Calculated properties

monoclinic Pt3Hg3Mg2 (Pm) by DFT-PBE -> mean distance from the Mg site to its first shell of neighbours 2.771 Å
monoclinic ordered Mg2Sn0.5Si0.5O4 (P2/m) by DFT-PBE (remark: doubtful: the result may have an error that comes from the set-up or the analysis) -> mean distance from the Mg site to its first shell of neighbours 2.082 Å
monoclinic MgZn2SeTe2 (Cm) by DFT (r2SCAN) -> mean distance from the Mg site to its first shell of neighbours 3.213 Å
monoclinic ordered MgSnSe1.5Te1.5 (Cm) by DFT-PBEsol -> mean distance from the Mg site to its first shell of neighbours 2.967 Å